Calculated properties

formula; symmetry; system; theory; remark; result
OsO₂Cl₂; -; selenium on the chlorine site in a sheet, 1/8 substitution; PBEsol; -; "lattice constant a 3.690 Å; height between the outermost atoms 5.367 Å; mean distance from the doped site to its nearest neighbour 2.166 Å; change in area per atom -0.194 %"
Cs₂PbCrCl₆; I4/m, no. 87; bismuth on the lead site, 1/4 substitution; PBEsol; -; "lattice constant a 7.444 Å; lattice constant c 10.53 Å; mean distance from the doped site to its 6 nearest neighbours 2.757 Å; change in volume per atom 0.061 %"
Ti₄CP₂N; P3̄m1, no. 164; arsenic on the phosphorus site, 1/8 substitution; r2SCAN; -; "lattice constant a 3.178 Å; lattice constant c 11.39 Å; mean distance from the doped site to its 6 nearest neighbours 2.543 Å; change in volume per atom 0.682 %"
MnTiVSe₄; P1, no. 1; zirconium on the titanium site, 1/4 substitution; HSE06; -; "lattice constant a 7.171 Å; lattice constant b 7.354 Å; lattice constant c 7.360 Å; mean distance from the doped site to its 6 nearest neighbours 2.682 Å; change in volume per atom 1.808 %"
MgHg₄Se₅; I4̄m2, no. 119; -; r2SCAN; -; "lattice constant a 4.361 Å; lattice constant c 30.45 Å; density 7.005 g/cm³; mean distance to the nearest neighbour 2.649 Å; shortest distance between two atoms 2.579 Å"
Co₂MoSi₃; R3m, no. 160; -; PBEsol; -; "lattice constant a 3.804 Å; lattice constant c 18.96 Å; density 6.250 g/cm³; mean distance to the nearest neighbour 2.320 Å; shortest distance between two atoms 2.304 Å"
Co₄Cu; I4/mmm, no. 139; -; r2SCAN; -; "lattice constant a 2.494 Å; lattice constant c 17.67 Å"
Mg3Cd4S4Se3; P1; -; r2SCAN; -; "lattice constant a 4.174 Å; lattice constant b 9.288 Å; lattice constant c 10.22 Å"
V₄CrMn₃; P4/mmm, no. 123; -; r2SCAN; -; "lattice constant a 2.862 Å; lattice constant c 11.48 Å; density 7.427 g/cm³; mean distance to the nearest neighbour 2.477 Å; shortest distance between two atoms 2.470 Å"
ZrTi₃Nb₃; -; film with its surfaces parallel to the (001) planes, approximately 15 Å thick, indexed in the unit cell of the ordered structure; PBEsol; -; "lattice constant a 4.714 Å; lattice constant b 7.204 Å; mean distance to the nearest neighbour 2.718 Å; height between the outermost atoms 13.77 Å"
SnGe3Si; Cm; -; r2SCAN; -; "lattice constant a 13.59 Å; lattice constant b 4.103 Å; lattice constant c 10.05 Å"
RbKC₂; Pnma, no. 62; barium on the rubidium site, 1/8 substitution; HSE06; -; "lattice constant a 7.860 Å; lattice constant b 5.722 Å; lattice constant c 9.048 Å; mean distance from the doped site to its 6 nearest neighbours 3.062 Å; change in volume per atom -0.847 %"
chalcopyrite GaAlAs2; I-42d; -; r2SCAN; -; "lattice constant a 5.672 Å; lattice constant c 11.35 Å"
IrCo3Si2; Pmc21; -; r2SCAN; -; "lattice constant a 3.731 Å; lattice constant b 6.977 Å; lattice constant c 5.265 Å"
CaTcF6; Fm-3m; -; r2SCAN; -; "lattice constant a 8.347 Å; density 2.878 g/cm³; mean distance to the nearest neighbour 1.971 Å; shortest distance between two atoms 1.932 Å"
MgCd5S2Te4; P3m1; P substituting for Te (site 3 of 4), 1 in 12; r2SCAN; -; "lattice constant a 4.422 Å; lattice constant c 21.86 Å; mean distance from the doped site to its 4 nearest neighbours 2.499 Å; change in volume per atom -1.961 %"
Sr₆PdNi; P3̄1c, no. 163; -; PBEsol; -; "lattice constant a 7.246 Å; lattice constant c 14.05 Å"
tristrontium silicate; P4/ncc, no. 130; gallium on the silicon site, 1/4 substitution; r2SCAN; -; "lattice constant a 6.912 Å; lattice constant c 10.95 Å; mean distance from the doped site to its 4 nearest neighbours 1.832 Å; change in volume per atom 0.163 %"
Y2Pd3RhGe4; P-4m2; -; r2SCAN; -; "lattice constant a 4.082 Å; lattice constant c 10.80 Å"
NaLiTiCrSe₄; P2/m, no. 10; -; r2SCAN; -; "lattice constant a 6.524 Å; lattice constant b 3.744 Å; lattice constant c 6.892 Å; density 4.628 g/cm³; mean distance to the nearest neighbour 2.641 Å; mean distance from Na to its 6 nearest neighbours 2.878 Å"
Y₆ZnTe₃S₂; C2/m, no. 12; -; r2SCAN; -; "lattice constant a 7.163 Å; lattice constant b 12.38 Å; lattice constant c 7.412 Å"
SrRuGe₃; P6₃/mmc, no. 194; -; r2SCAN; -; "lattice constant a 6.159 Å; lattice constant c 5.904 Å"
SnSb₃; Pmm2, no. 25; bismuth on the antimony site (next to 2 Sb and 4 Sn), 1/24 substitution; r2SCAN; doubtful: the cells may differ in a second way, such as a distortion that only some of them made, so their differences needn't come from the stated change; "lattice constant a 4.308 Å; lattice constant b 6.123 Å; lattice constant c 4.614 Å; mean distance from the doped site to its 6 nearest neighbours 3.183 Å; change in volume per atom 2.841 %"
Sr₂CaI₆; -; 2D form; HSE06; -; "lattice constant a 4.720 Å; lattice constant b 24.60 Å; height between the outermost atoms 3.604 Å"
ZrCu₆Ga₆; C2/m, no. 12; -; r2SCAN; -; "lattice constant a 9.929 Å; lattice constant b 8.287 Å; lattice constant c 5.128 Å"
chalcopyrite cadmium silicon arsenide; -; lead on the cadmium site, 1/8 substitution; r2SCAN; -; "lattice constant a 5.998 Å; lattice constant c 10.88 Å; mean distance from the doped site to its 4 nearest neighbours 2.850 Å; change in volume per atom 2.162 %"
ZrPt₂Se₄Te₂; P3m1, no. 156; -; r2SCAN+D3(BJ); -; "lattice constant a 3.820 Å; lattice constant c 16.97 Å"
Hf₄CN₂; I4̄m2, no. 119; -; r2SCAN; -; "lattice constant a 4.537 Å; lattice constant c 9.157 Å"
Ti5Ge3; P63/mcm; Pt substituting for Ge, 1 in 12; r2SCAN; -; "lattice constant a 7.555 Å; lattice constant c 5.208 Å; mean distance from the doped site to its 11 nearest neighbours 2.755 Å; change in volume per atom 0.370 %"
InAl2C; P63/mmc; -; r2SCAN; -; "lattice constant a 3.131 Å; lattice constant c 13.92 Å"
cobalt metaborate; C2/c, no. 15; antimony on the cobalt site, x_Sb = 25%; HSE06; not the ground state; "lattice constant a 9.745 Å; lattice constant b 5.741 Å; lattice constant c 4.434 Å; mean distance from the doped site to its 6 nearest neighbours 2.284 Å; change in volume per atom 6.338 %"
Mo₂S₂SeTe; P3m1, no. 156; chlorine on the selenium site, 1/4 substitution; r2SCAN+D3(BJ); -; "lattice constant a 3.295 Å; lattice constant c 12.81 Å; mean distance from the doped site to its 3 nearest neighbours 2.531 Å; change in volume per atom -0.157 %"